{"formula": "O vacancy with added H near the Al₂O₃/As-terminated In₀.₅Ga₀.₅As(001) interface", "case": "2.8 Å into the amorphous Al2O3 from interface 1, the upper As-terminated (001) face of In0.5Ga0.5As against Al2O3", "xc": "HSE06", "remark": "one site in one model; not checked against measurements", "binding energy (positive if bound) relative to a free H atom (charge 0 before and after) [eV]": 1.50, "binding energy (positive if bound) relative to a free H atom (Fermi level at the VBM of In0.5Ga0.5As) [eV]": 2.76, "binding energy (positive if bound) relative to a free H atom (Fermi level at mid-gap of In0.5Ga0.5As) [eV]": 2.50, "binding energy (positive if bound) relative to a free H atom (Fermi level at the CBM of In0.5Ga0.5As) [eV]": 2.24}
{"formula": "a-InGaZnO₄ cooled at a rate of 3 × 10¹² K/s", "case": "O atom (bonded to 1 In, 1 Ga and 1 Zn; 3.25 Å from the defect) at an O vacancy (charge +2; the missing O was bonded to 1 In, 1 Ga and 1 Zn; nearest metals In at 2.1 Å, Ga at 2.4 Å, Zn at 2.7 Å, Ga at 3.6 Å and Ga at 3.7 Å)", "xc": "LAK on r²SCAN geometries", "remark": "such values missed their lab check; a learned potential made the glass; includes a lasting rearrangement of the glass", "quadrupole coupling C_Q of ¹⁷O [MHz]": -4.77}